Compound; Symmetry; System; Functional; Remark; Result
tetragonal Zr3GeO8; I-42m; n-type carriers; PBEsol on HSE06 bands+SOC; "Along at least one direction, the mobility isn't converged; The power factor isn't converged with the carriers' mesh of wavevectors"; "effective DOS N_eff (T = 300 K) 10 ×10¹⁹ per cm³; model-predicted Seebeck coefficient α at a doping level of 1e18 cm⁻³ and T = 300 K -570 uV/K; electronic dielectric constant 4.50; static dielectric constant ε0 23.9; maximum phonon energy 99 meV"
tetragonal PtS; -; holes in the valence band; PBEsol on HSE06 bands+SOC; Along at least one direction, the mobility isn't converged; "effective DOS N_eff (T = 300 K) 1.6 ×10¹⁹ per cm³; model-predicted Seebeck coefficient α at a doping level of 1e18 cm⁻³ and T = 300 K 440 uV/K; calculated maximum power factor S²σ at T = 300 K 44 μW/(cm K²); electronic dielectric constant 11.2; static dielectric constant ε0 12.2; maximum phonon energy 57 meV"